Simulation summary

- AsZr2 in I4/mmm: GGA-PBEsol lowest optical phonon at the zone centre (negative if imaginary) 96.69 cm⁻¹
- BiGaSeTe in Cm: optB86b-vdW (remark: doubtful: it includes the strain energy of another functional's geometry) formation energy -0.28 eV per atom
- CaZnTeO5 in C2/c: HSE lattice constant a 6.803 Å, lattice constant b 9.203 Å, lattice constant c 7.455 Å, density 4.949 g/cm³, mean distance to the nearest neighbour 1.968 Å, β of the conventional cell 115.8 °
- Ag2BeSe4Ti in I-42m: r²SCAN volume 23.4 Å³ per atom
- akimotoite (magnesium metasilicate) in R-3, ε_[0001] = +3%, uniaxial: HSE theoretical band gap 7.87 eV [experiment: unstrained MgSiO3 (enstatite, Pbca): band gap = 8.8 eV (300 K, normal-incidence specular reflectance)]
- Pd7Li in Fm-3m: HSE theoretical band gap 0.00 eV
- Al2InN4Sc in P-4m2, under 5 GPa pressure: HSE theoretical smallest direct gap 3.403 eV
- HgMgS3Zn in Cm: r2SCAN+D3(BJ) theoretical band gap 1.81 eV